DFT results

Ga8Se7S [P3m1], neutral Se vacancy (site 3 of 7), 48-atom cell | PBE+D3(BJ) | average outward breathing displacement of the defect's nearest neighbours: -0.388 angstrom | largest host-atom relaxation distance: 0.389 angstrom
InMg [Amm2] | SCAN | electronic density of states near the Fermi level (within about 0.4 eV): 0.414 states/eV per atom
InTe [Fm-3m], (001) surface, 9.4 Å film | PW91 (remark: doubtful: it includes the strain energy of another functional's geometry) | surface energy γ: 0.2 J m⁻²
TaNbTe4 [P-6m2], neutral Ta vacancy, 24-atom cell | PBE+D3(BJ) | electronic density of states near the Fermi level (within about 0.4 eV): 0.615 states/eV per atom
MoWS2Se2 [Pm], 2D sheet, 1-layer | PBE+D3(BJ) (remark: doubtful) | CBM depth below vacuum: 4.2 eV
Re2C [P63/mmc], neutral carbon antisite on the rhenium site, supercell size: 24 atoms, chemical potential limit: Re-rich | PBEsol | E_f: 6.6 eV
hcp copper, neutral boron in an interstitial position, 36-atom supercell, referenced to the pure elements | PBEsol (remark: doubtful) | E_f: 1.7 eV
GaScYN3 [P3m1], cadmium substitutional on scandium, on 1 of 4 sublattice sites | PBEsol | substitution energy: 6.2 eV
L12 LiAu3 | MS2 (remark: doubtful) | electronic density of states near the Fermi level (within about 0.4 eV): 0.241 states/eV per atom
CaGe [Cmcm], (001) surface, 3.9 Å film | r²SCAN | electronic density of states near the Fermi level (within about 0.2 eV): 1.090 states/eV per atom
MgSnZn6O8 [Cm] | LAK (remark: doubtful: it includes the strain energy of another functional's geometry) | E_form: -1.8 eV per atom
TaVC2 [R-3m], (11-20) surface plane, thickness t = 9.2 Å | PBE | surface energy γ: 3.1 J m⁻²